At the HSE level, 3R-WSe2 shows a theoretical electronic band gap of 1.50 eV. When WSe2 (2H, P63/mmc) is measured, the band gap is 1.2 eV (bulk, indirect).